Crystal	Space group	System	Method	Remark	Surface energy [J/m2]
TiRuRhZn	P4mm	(110) surface, 4.3 Å film	r2SCAN+SOC	-	2.20
Ti-Mo-Pt compound Ti3Mo2Pt	Cmmm, no. 65	(010) face, d_slab = 13.2 Å	EAM (force field)	-	1.73
Sc6Se2S3	C2/m, no. 12	(010) face, d_slab = 16.4 Å	SCAN+rVV10	doubtful: it includes the strain energy of another functional's geometry	1.16
La2PdAs	Cmcm	(110) surface, 8.1 Å film	r2SCAN	-	1.09
Sc-Cu-Sn compound Sc2Cu2Sn	Cmmm, no. 65	(110) face, d_slab = 15.8 Å	HSE06	doubtful: it includes the strain energy of another functional's geometry	1.49
sodium chromium oxide Na2CrO4	I-42m, no. 121	(100) face, d_slab = 5.5 Å	HSE06	-	0.24
HgRbF2Br	P21/m, no. 11	(010) face, d_slab = 7.3 Å	r2SCAN+D3(BJ)-ATM	-	0.24
KGdTe4	P4/nbm	(100) surface, 10.1 Å film	PBEsol	-	0.45
Sc-Zr compound Sc4Zr5	I4/mmm, no. 139	(110) face, d_slab = 20.2 Å	HISS	doubtful: it includes the strain energy of another functional's geometry	1.16
CoPSe	Pbca, no. 61	(001) face, d_slab = 16.6 Å	r2SCAN	-	0.69
Cr-Pd compound CrPd8	I4/mmm, no. 139	(100) face, d_slab = 8.2 Å	PBEsol	not the ground state	2.07
Pb3Se2Te	P2/m, no. 10	(110) face, d_slab = 11.4 Å	r2SCAN	-	0.37